First-principles data

Compound & Space group & Case & Functional & Remark & Result & experimental value \\
\hline
Zn4AlGa3O10 & Fmm2 & - & r²SCAN+rVV10 & - & volume 10 Å³ per atom & - \\
Si₇Ge & I4̄2m & - & r²SCAN0 & - & volume 20 Å³ per atom & - \\
Zn₂Cu₄Si₂Se₅S₃ & P1 & - & r²SCAN & without LO-TO splitting & highest zone-center phonon frequency 481 cm⁻¹ & - \\
PbZn4Te2Se3 & Cm & - & PBEsol & - & density 5.978 g/cm³; mean distance to the nearest neighbour 2.519 Å; lattice constant a 21.13 Å; lattice constant b 4.201 Å; lattice constant c 6.126 Å; β of the conventional cell 101.0 ° & - \\
AlZn₂KS₄ & I4̄2m & - & PBEsol & - & elastic constant C33 41.37 GPa; elastic constant C44 20.93 GPa; Poisson's ratio (Hill average) 0.376; longitudinal speed of sound in a polycrystal 4.648 km/s; transverse speed of sound in a polycrystal 2.070 km/s; elastic Debye temperature 248.8 K & - \\
HgCd₃S₄ & P4̄3m & - & AM05 & - & energy of mixing from CdS and HgS in the F-43m structure 1.141 meV/atom & - \\
OsBeGe & I4mm & - & N12 & - & bulk modulus 233 GPa & - \\
VMoHf₂N₂ & Pm & - & LDA & - & density of states within about 0.2 eV of the Fermi level 0.597 states/eV per atom & - \\
Pt & Cmcm & - & PBEsol & - & density 21.41 g/cm³; mean distance to the nearest neighbour 2.718 Å; lattice constant a 2.718 Å; lattice constant b 4.727 Å; lattice constant c 4.710 Å; mean distance from the Pt site to its 12 nearest neighbours 2.779 Å & Pt (cubic, Fm-3m): density = 21450 kg/m³ (293 K) \\
In₅P₃As₂ & Imm2 & - & PET-OMAD-S (machine-learned potential) & - & shear modulus (Hill average) 28.75 GPa; Young's modulus (Hill average) 74.40 GPa; Poisson's ratio (Hill average) 0.294; Vickers hardness (empirical estimate) 4.341 GPa; longitudinal speed of sound in a polycrystal 4.386 km/s; transverse speed of sound in a polycrystal 2.369 km/s & - \\
WNb₄CN₄ & P6̄m2 & - & PET-OMat-S (machine-learned potential) & - & elastic constant C44 168.5 GPa; Poisson's ratio (Hill average) 0.247; longitudinal speed of sound in a polycrystal 7.748 km/s; transverse speed of sound in a polycrystal 4.490 km/s; elastic Debye temperature 665.4 K & - \\
BeSe & P4₂/mnm & uniaxial [001] strain of +1% & TASK & - & theoretical band gap 4.3 eV & unstrained BeSe (F-43m): band gap = 4.2 eV \\
rutile GeO₂ & - & under biaxial strain of -0.75% in the (110) plane & r²SCAN & - & energy relative to the unstrained cell 2.340 meV/atom; mean in-plane stress, positive in tension -5.464 GPa & - \\
Zn₂SrRbKSe₄ & Cm & - & SevenNet-l3i5+D3(BJ) (machine-learned potential) & - & lowest optical phonon at the zone centre (negative if imaginary) 51.74 cm⁻¹ & - \\
Cu₄Ru & R3̄m & - & r²SCAN+rVV10 & - & density of states within about 0.2 eV of the Fermi level 0.646 states/eV per atom & - \\
Au₂InAsS₄ & P1 & - & r²SCAN & - & lowest optical phonon at the zone centre (negative if imaginary) 30.15 cm⁻¹; mean electronic relative permittivity 6.599; long-wavelength refractive index (mean over directions) 2.569 & - \\